Task: estimate the r2SCAN+rVV10 result for monoclinic CHN5O3 (space group Cc).
Answer: hole mass (at 4° from [101]) 3.5 m_e, hole mass (along b) 10 m_e and hole mass (at 11° from [10−1]) 12 m_e

Task: estimate the r2SCAN + spin-orbit coupling result for tetragonal AuMnNi2 (space group P4/mmm).
Answer: magnetic anisotropy constant 0.65 MJ/m³, magnetic anisotropy energy 0.071 meV per magnetic atom, magnetic anisotropy field 1.4 T, magnetic hardness parameter 0.77, bound on the energy product 277 kJ/m³ and spin magnetisation 1.18 T

Q: What does DFT (r2SCAN) give for Lu2Fe12P7 (space group P-6)?
A: The electrons per atom (filled shells, Lu 5d) is 2.6, the electrons per atom (filled shells, Lu 4f) is 14, the band centre from the Fermi level (filled shells, Lu 4f) is -4.82 eV, the electrons per atom (filled shells, Fe 3d) is 6.8, the band centre from the Fermi level (filled shells, Fe 3d) is -2.68 eV and the electrons per atom (filled shells, P 3p) is 3.8.

Q: What does DFT (r2SCAN) give for L21 Cu2GaSc?
A: The unscreened plasma energy of free electrons is 5.08 eV, the lowest plasmon is 14.47 eV, the plasmonic quality −ε1/ε2 at 633 nm is 0.01, the sunlight absorbed by an opaque piece is 47 %, the daylight through a 10 nm film is 29 % and the mean interband ε2 from 800 to 2500 nm is 17.

Task: estimate the r2SCAN+rVV10 result for Sr5Au2Bi5 (space group C2/m).
Answer: mean Bader basin volume (Sr) 21.2 Å³, mean Bader basin volume (Au) 30.8 Å³ and mean Bader basin volume (Bi) 44.8 Å³

Q: What does DFT (r2SCAN) give for tetragonal AcNb2O7Tl (space group P4/mmm)?
A: The nearest neighbours (Nb–O) is 1.77 Å, the nearest neighbours (Ac–O) is 2.75 Å and the nearest neighbours (Tl–O) is 3.13 Å.

Q: What does DFT (r2SCAN) give for Sr5SnGe2 (space group I4/mcm)?
A: The states at the Fermi level is 0.11 per eV per atom.

Task: estimate the DFT (r2SCAN) result for monoclinic N3Na3Tc (space group P21/c).
Answer: electron density of states mass 5.4 m_e, effective density of conduction states at 300 K 3.1e+20 per cm³, distance to the next conduction band 0.00 eV, hole mass 4.4 m_e, hole density of states mass 5.7 m_e and effective density of valence states at 300 K 3.4e+20 per cm³

Task: estimate the DFT (r2SCAN) result for trigonal F8NaTl3Zn2 (space group P-3m1).
Answer: distance to the next valence band 0.00 eV

Q: What does DFT (r2SCAN) give for CaCuGe2O6 (space group C2/c)?
A: The electrons per atom (filled shells, O 2p) is 5.1 and the band centre from the valence band top (filled shells, O 2p) is -4.06 eV.

Task: estimate the r2SCAN+U+rVV10 result for hexagonal Cl3FrV (space group P63/mmc).
Answer: calculated least direct gap 3.34 eV and calculated band gap with spin-orbit coupling 3.33 eV

Task: estimate the r2SCAN+U result for NaMnVCl6 (space group P-31c).
Answer: formation energy -1.68 eV per atom

Q: What does DFT (r2SCAN) give for tetragonal Fe2RhTi3 (space group P4/mmm)?
A: The mean Bader charge (Ti) is 1.30 e, the mean Bader charge (Fe) is -1.23 e and the mean Bader charge (Rh) is -1.44 e.

Task: estimate the DFT (r2SCAN) result for orthorhombic CaPd2Sn (space group Pmmn).
Answer: absorption of a small sphere in water (400 to 700 nm) 29 μm²/μm³ and absorption of a small sphere in water (700 to 1350 nm) 4.5 μm²/μm³

Task: estimate the DFT (r2SCAN) result for trigonal Ba3Gd2IrO9 (space group P-3m1).
Answer: effective density of valence states at 300 K 6.1e+19 per cm³, distance to the next valence band of its spin 0.00 eV and distance to the valence top of the other spin 0.07 eV

Task: estimate the DFT (r2SCAN) result for rhombohedral C3NSc8 (space group R-3m).
Answer: electrons per atom (filled shells, Sc 3d) 1.7, band centre from the Fermi level (filled shells, Sc 3d) -1.94 eV, electrons per atom (filled shells, C 2p) 3.5, band centre from the Fermi level (filled shells, C 2p) -2.43 eV, electrons per atom (filled shells, N 2p) 4.3 and band centre from the Fermi level (filled shells, N 2p) -4.01 eV

Q: What does DFT (r2SCAN) give for orthorhombic Mo2N5Sr2 (space group Pmm2)?
A: The interband ε2 (3 eV) is 5.8 and the interband ε2 (5 eV) is 5.1.

Task: estimate the DFT (r2SCAN) result for Ba3RhPd (space group P21/m).
Answer: volume 34.3 Å³ per atom

Task: estimate the DFT (r2SCAN) result for tetragonal Al5Zn4 (space group I4/mmm).
Answer: colour CIELAB (L*) 92, colour CIELAB (a*) -4, colour CIELAB (b*) -4 and colour CIELAB (C*) 6

Q: What does DFT (r2SCAN) give for tetragonal Al5Fe2Ta (space group I4/mmm)?
A: The states at the Fermi level per eV per atom of its element (Ta 5d) is 0.53, the states at the Fermi level per eV per atom of its element (Fe 3d) is 0.79 and the states at the Fermi level per eV per atom of its element (Al 3p) is 0.093.

Task: estimate the DFT (r2SCAN) result for TiCuZnIn (space group Pmmm).
Answer: wavelength (dip in reflectance) 530 nm and reflectance (dip in reflectance) 38 %

Task: estimate the DFT (r2SCAN) result for orthorhombic MgRu4Ta3 (space group Pmmm).
Answer: mean Bader charge (Mg) 1.59 e, mean Bader charge (Ta) 1.24 e and mean Bader charge (Ru) -1.33 e

Q: What does r2SCAN shifted to the HSE06 gap give for monoclinic Al2CaO6Si (space group Cc)?
A: The refractive index at long wavelengths is 1.69, the electronic permittivity is 2.87, the refractive index at 589 nm is 1.71, the birefringence at long wavelengths is 0.024, the birefringence at 589 nm is 0.026 and the Abbe number is 72.
In experiments on Al2CaO6Si (clinopyroxene, C2/c), the refractive index is 1.71 (at 589 nm, least principal value).

Q: What does hybrid DFT (HSE06) give for monoclinic Ba6F3NP2 (space group C2/m)?
A: The calculated band gap is 1.71 eV.

Q: What does r2SCAN+rVV10 give for monoclinic Ba2Cs2S6U (space group C2/m)?
A: The mean Bader basin volume (Cs) is 39.5 Å³, the mean Bader basin volume (Ba) is 28.0 Å³, the mean Bader basin volume (U) is 17.5 Å³ and the mean Bader basin volume (S) is 35.6 Å³.

Task: estimate the r2SCAN shifted to the HSE06 gap + spin-orbit coupling result for monoclinic AlITe (space group C2/m).
Answer: refractive index at long wavelengths 2.31, electronic permittivity 5.32, refractive index at 589 nm 2.45, birefringence at long wavelengths 0.116, birefringence at 589 nm 0.145 and onset of direct absorption at 1 per μm 2.65 eV

Task: estimate the r2SCAN+rVV10 result for monoclinic As4PaScSr2 (space group P2/m).
Answer: distance to the next valence band 0.00 eV

Q: What does r2SCAN+rVV10 give for triclinic C12H4F4I2N2 (space group P-1)?
A: The electron density of states mass is 5.4 m_e, the effective density of conduction states at 300 K is 3.1e+20 per cm³, the distance to the next conduction band is 0.00 eV, the hole mass is 6.2 m_e, the hole density of states mass is 3.7 m_e and the effective density of valence states at 300 K is 1.8e+20 per cm³.

Q: What does r2SCAN+U give for trigonal Ba3Fe2MgO9 (space group P-3m1)?
A: The log moment slope with log volume is 1.08 and the hydrostatic bulk modulus is 119 GPa.

Q: What does r2SCAN+rVV10 give for Ac6CdGe2S14 (space group P3)?
A: The mean Bader charge (Cd) is 0.91 e, the mean Bader charge (Ac) is 2.10 e, the mean Bader charge (Ge) is 1.44 e and the mean Bader charge (S) is -1.17 e.

Task: estimate the DFT (r2SCAN) result for tetragonal GeLi2PbSe4 (space group I-42m).
Answer: distance to the next valence band 0.23 eV

Q: What does r2SCAN+rVV10 give for orthorhombic CdMnTe3Zn (space group Imm2)?
A: The mean electron effective mass is 0.28 electron masses.